Simulation summary

DFT-r2SCAN run on monoclinic Rb2YScSe3S [Pm] (remark: doubtful) finished: electron band mass = 0.68 m0
DFT-r2SCAN run on cubic Mg6ZrO8 [Fm-3m] finished: electron band mass = 0.38 m0
DFT-r2SCAN run on orthorhombic BaYAgSTe2 [Cmcm] finished: electron band mass = 0.48 m0
WC run on triclinic Ga2AsPS6Se2 [P1] finished: electron band mass = 0.94 m0
DFT-r2SCAN run on trigonal Ga6N5As [P31m] finished: electron band mass = 0.15 m0
DFT-PBEsol run on monoclinic ordered SnZnSe1.5Te0.5 [Cm] (remark: doubtful: the gap is so narrow that the bands may be inverted) finished: electron band mass = 0.21 m0
DFT-PBEsol run on tetragonal RbAuSe2 [P4/mbm] finished: electron band mass = 0.60 m0
DFT-r2SCAN run on orthorhombic Rb4AuBr3 [Cmmm] (remark: doubtful) finished: electron band mass = 0.85 m0
r2SCAN+D4 run on tetragonal ordered Rb0.5Na0.5MgAs [P4mm] finished: electron band mass = 0.17 m0
r2SCAN+SOC run on triclinic CsGeTeS2 [P1] finished: electron band mass = 0.65 m0
DFT-PBEsol run on rhombohedral LiPbF3 [R3m] finished: electron band mass = 0.43 m0
DFT-PBEsol run on rhombohedral ordered Ba3Mg0.5Zn0.5Se4 [R32] finished: electron band mass = 0.80 m0
mBJ run on trigonal ZrPd2O6 [P-31m] finished: electron band mass = 0.88 m0
DFT-PBEsol run on orthorhombic ordered KLiSe0.5S0.5 [Imma] finished: electron band mass = 0.30 m0
r2SCAN+D3(BJ)-ATM run on rhombohedral NaIrS2 [R-3m] finished: electron band mass = 0.39 m0
DFT-r2SCAN run on tetragonal Al3As2Sb [I-4m2] (remark: doubtful) finished: electron band mass = 0.34 m0
HISS run on AgSr2LaSe4 [P2/m] finished: electron band mass = 0.45 m0
WC run on monoclinic Pb3SnTe4 [C2/m] (remark: doubtful) finished: electron band mass = 0.12 m0
rev-vdW-DF2 run on monoclinic SrCa5S2Se4 [C2/m] (remark: doubtful) finished: electron band mass = 0.40 m0
DFT (LDA) run on tetragonal AgPN2 [I-42d] finished: electron band mass = 0.50 m0
TASK run on monoclinic ordered Sc0.25Ga0.25Al0.5N [P2/m] finished: electron band mass = 0.50 m0
LAK run on tetragonal B2NP [P-4m2], +2.4% equibiaxial strain in (001), other strain components zero finished: electron band mass = 0.37 m0
DFT-r2SCAN run on monoclinic ordered Mg2In0.5Ga0.5AsN4 [Pm] finished: electron band mass = 0.22 m0
DFT-r2SCAN run on trigonal ZrGe2O6 [P-31m] (remark: doubtful) finished: electron band mass = 0.91 m0
DFT (LDA) run on trigonal Sr2PdPtO6 [P312] finished: electron band mass = 1.63 m0
DFT-PBEsol run on rhombohedral AuCNS [R3m] finished: electron band mass = 0.48 m0
DFT-r2SCAN run on Rb2GaScO4 [P2/m] finished: electron band mass = 0.37 m0
DFT-r2SCAN run on orthorhombic Cd3SeSTe [C222_1] finished: electron band mass = 0.10 m0
HLE17 run on HfS2Cl2 [P-1] finished: electron band mass = 3.18 m0
SCAN+rVV10 run on tetragonal CsBaBr3 [I4/mcm] finished: electron band mass = 0.39 m0
DFT-HSE06 run on tetragonal AlGaS5 [I-4] finished: electron band mass = 0.60 m0
AM05 run on orthorhombic ordered YSc0.5In0.5N2 [Cmmm] finished: electron band mass = 0.26 m0